Computed values

At the LAK + Boltzmann transport with a constant mean free path level, C15 Ni2Sc (r2SCAN-relaxed structure) (remark: the same calculation in r2SCAN missed its lab check) shows an apparent Hall density at T = 295 K based on the magnitude of the average R_H of 7.58 ×10²² cm⁻³ and a Hall mobility per nm of mean free path at 295 K of 0.642 cm2/V·s. At the HSE06-D3(BJ)//r2SCAN+rVV10 level, the reaction Al* + iPrOH(g) → Al(OiPr)* + H* (on O) at a top Al atom (originally bonded to 3 O) on bare α-Al2O3(0001) (1.37 nm² cell) (remark: not checked against measurements) shows a ΔE_uptake of the ligand of -1.91 eV.